Computed values

Task: estimate the ωB97X-D3(BJ) result for gaseous OsOCl3 (name: trichlorooxoosmium).
Answer: widest angle at osmium between Os–Cl and Os–O bonds 119 deg